DFT results

formula; symmetry; functional; optical dielectric constant (real part, 633 nm); optical dielectric constant (imaginary part, 633 nm)
SrPt2Al2; P4/nmm, tetragonal; r²SCAN; -12; 15